Calculated properties

Compound, Space group, Case, Theory, Remark, Result, lab value
Ga₄NSb₃, "Pmm2, orthorhombic", -, PBEsol+D3(BJ)+SOC, -, DOS within ~0.2 eV of EF 0.104 states/eV per atom, -
Ga2Se2Te, R-3m, "+1% biaxial strain in the (0001) plane, other dimensions held", HSE, -, DOS within ~0.2 eV of EF 0.208 states/eV per atom, -
ZnPtAuSc, "F4̄3m, cubic", -, r²SCAN, -, DOS within ~0.2 eV of EF 0.416 states/eV per atom; mean Fermi speed 8.406 10⁵ m/s; polarization-averaged intraband plasma energy 6.963 eV; direction-averaged ρλ 8.774 10⁻¹⁶ Ω m², -
TaPt2SSe5, P3m1, "+1.6% biaxial strain in the (0001) plane, other dimensions held", SCAN, -, DOS within ~0.2 eV of EF 0.251 states/eV per atom, -
ordered Pd₂Ge₀.₅Si₀.₅, "P4/mmm, tetragonal", -, AM05, doubtful, DOS within ~0.2 eV of EF 0.365 states/eV per atom, -
V₂TaSiC₄, "P3m1, trigonal", (101̄0) plane strained biaxially by +2%, r²SCAN+SOC, -, DOS within ~0.2 eV of EF 0.593 states/eV per atom; strain energy 11.15 meV/atom; direction-averaged in-plane stress σip (positive for tension) 7.412 GPa, -
Au₄Pt, "I4/m, tetragonal", (100) plane strained biaxially by +1.5%, r²SCAN, -, DOS within ~0.2 eV of EF 0.311 states/eV per atom; strain energy 2.087 meV/atom; direction-averaged in-plane stress σip (positive for tension) 1.237 GPa, -
NbPt3, Pm-3m, "+1% biaxial strain in the (001) plane, other dimensions held", HSE, -, DOS within ~0.2 eV of EF 1.119 states/eV per atom; mean Fermi speed 2.808 10⁵ m/s; strain energy 5.402 meV/atom; direction-averaged in-plane stress σip (positive for tension) 5.474 GPa, -
TiWGe₂, "P6̄m2, hexagonal", -, GGA-PBEsol, -, DOS within ~0.2 eV of EF 0.506 states/eV per atom; mean Fermi speed 4.379 10⁵ m/s; Hill shear modulus 82.01 GPa; Young's modulus E in the Hill approximation 211.8 GPa; elastic modulus C11 229.6 GPa; elastic modulus C12 111.3 GPa, -
IrDySi₃, "I4mm, tetragonal", -, PBEsol+SOC, -, DOS within ~0.2 eV of EF 1.564 states/eV per atom; largest local spin magnetic moment μ_spin 4.498 μ_B; maximum absolute site-resolved orbital moment m_orb 2.803 μ_B, "ordered moment 8.7 μB (for Dy, average moment, incommensurate modulated structure, 161Dy Mossbauer)"
Ga₂In₃N₄As, "R3m, rhombohedral", -, r²SCAN+SOC, -, DOS within ~0.2 eV of EF 0.055 states/eV per atom, -
L12 Pt3Sn, Pm-3m, -, r²SCAN, -, DOS within ~0.2 eV of EF 0.286 states/eV per atom; mean Fermi speed 3.201 10⁵ m/s, -
PbBaO₃, "R3m, rhombohedral", -, LDA (VWN), -, DOS within ~0.2 eV of EF 0.388 states/eV per atom, -
CaCo2Si2, I4/mmm, -, TM, -, DOS within ~0.2 eV of EF 0.386 states/eV per atom, -
NbTiCN, R3m, -, r²SCAN, -, DOS within ~0.2 eV of EF 0.341 states/eV per atom; mean Fermi speed 6.397 10⁵ m/s, -
MgIn₂, "I4/mcm, tetragonal", -, r²SCAN, -, "DOS within ~0.2 eV of EF 0.399 states/eV per atom; polarization-averaged intraband plasma energy 8.152 eV; in-plane Drude plasma frequency 8.008 eV; bare c-axis plasma frequency ωp,c 8.432 eV; direction-averaged ρλ 9.612 10⁻¹⁶ Ω m²; in-plane ρλ product 10.01 10⁻¹⁶ Ω m²", -
CdTaI₄, "C2/m, monoclinic", -, HSE06+D3(BJ), -, DOS within ~0.2 eV of EF 0.528 states/eV per atom, -
B2 AlRh, "Pm3̄m, cubic", "ε_biax = -3% in the (110) plane, all other strains zero", r²SCAN-L, -, DOS within ~0.2 eV of EF 0.270 states/eV per atom; mean Fermi speed 5.653 10⁵ m/s; strain energy 40.45 meV/atom; direction-averaged in-plane stress σip (positive for tension) -17.15 GPa, -
Zr₂CTe, "P6₃/mmc, hexagonal", -, r²SCAN+SOC, -, DOS within ~0.2 eV of EF 0.240 states/eV per atom, -
Al₄N₃P, "Pmm2, orthorhombic", -, PBEsol+D3(BJ), -, DOS within ~0.2 eV of EF 0.100 states/eV per atom, -
SiB, "R3m, rhombohedral", in the AlB lattice, HSE, -, DOS within ~0.2 eV of EF 0.234 states/eV per atom; mean Fermi speed 13.51 10⁵ m/s, -
ZnPd₇, "I4/mmm, tetragonal", -, MS-B86bl, -, DOS within ~0.2 eV of EF 1.224 states/eV per atom, -
Sr2Li2CoO2S2, I4/mmm, +1.5% uniaxial strain along [001], r²SCAN+SOC, -, DOS within ~0.2 eV of EF 0.292 states/eV per atom; largest local spin magnetic moment μ_spin 2.036 μ_B; maximum absolute site-resolved orbital moment m_orb 0.079 μ_B, -
Nb3N, R-3c, -, HSE, -, DOS within ~0.2 eV of EF 0.545 states/eV per atom, -
Sr3CdIn2, P4/mmm, -, r²SCAN, -, "DOS within ~0.2 eV of EF 0.584 states/eV per atom; polarization-averaged intraband plasma energy 5.070 eV; in-plane Drude plasma frequency 5.132 eV; bare c-axis plasma frequency ωp,c 4.943 eV; direction-averaged ρλ 15.04 10⁻¹⁶ Ω m²; in-plane ρλ product 14.59 10⁻¹⁶ Ω m²", -
PtNiGe2Si2, R-3m, -, OFR2, -, DOS within ~0.2 eV of EF 0.339 states/eV per atom, -
La2Ir, P-3m1, -, r²SCAN, -, "DOS within ~0.2 eV of EF 0.747 states/eV per atom; mean Fermi speed 4.327 10⁵ m/s; polarization-averaged intraband plasma energy 3.544 eV; in-plane Drude plasma frequency 3.548 eV; bare c-axis plasma frequency ωp,c 3.536 eV; direction-averaged ρλ 20.42 10⁻¹⁶ Ω m²", -
Au₃Hf₂, "P4/nmm, tetragonal", in the Ti₂Au₃ lattice, r²SCAN, -, DOS within ~0.2 eV of EF 0.303 states/eV per atom, -
Nb2TiMo4, R3m, -, MS-PBEl, -, DOS within ~0.2 eV of EF 0.774 states/eV per atom, -
Al₃PtZr₃Si₂, "P6̄2m, hexagonal", -, DFT-LDA, -, DOS within ~0.2 eV of EF 0.821 states/eV per atom, -
NiPdZrSi₂, "I4̄m2, tetragonal", -, MS-PBEl, -, DOS within ~0.2 eV of EF 0.573 states/eV per atom, -
AlW₄Ge, "I422, tetragonal", in the Ta₄AlGe lattice, r²SCAN+SOC, -, DOS within ~0.2 eV of EF 0.712 states/eV per atom, -